Within DFT (r2SCAN), Zr8Ru2N5(01-12) [P-3m1] is found to have an E_vac − EF of 3.37 eV.

Within DFT (r2SCAN), Ti5Si3C(11-20) [P6_3/mcm] is found to have an E_vac − EF of 4.64 eV.

Within DFT (r2SCAN), ThZrSb(001) [P4/nmm] is found to have an E_vac − EF of 2.45 eV.

Within DFT (r2SCAN), Zr3W2Si3C(10-10) [P6_3/mcm] is found to have an E_vac − EF of 4.76 eV.

Within DFT-PBEsol, the (101) surface of La2NiBi [Pnma] (no spin) is found to have an E_vac − EF of 3.51 eV.

Within DFT (r2SCAN), HfZr2(112) [Cmcm] is found to have an E_vac − EF of 3.43 eV.

Within DFT (LDA), the (10-10) surface of Sc2HfCO2 [P63/mmc] is found to have an E_vac − EF of 3.38 eV.

Within DFT (r2SCAN), FeIrSn(110) [F-43m] is found to have an E_vac − EF of 4.55 eV.

orthorhombic PdSn(101) was studied in DFT (r2SCAN), where its E_vac − EF equals 4.52 eV.

The (010) surface of Sr3NiCu2 [Cmcm] (no spin) was studied in DFT (r2SCAN), where its E_vac − EF equals 2.22 eV.

Lu2NiSn6(131) [Cmmm] (NM calculation) was studied in DFT (r2SCAN), where its E_vac − EF equals 4.13 eV.

Within DFT (r2SCAN), CaPt2Ga2(103) [I4/mmm] is found to have an E_vac − EF of 4.15 eV.